According to DFT-r2SCAN, a sheet of HfTe2 [P-3m1] (2 layers) has a calculated band gap E_g of 0.0 eV. At the rev-vdW-DF2 level, an ultrathin sheet of Sn2Pt2S3Se5 [Pm] (layer count 2) shows a calculated band gap E_g of 0.9 eV.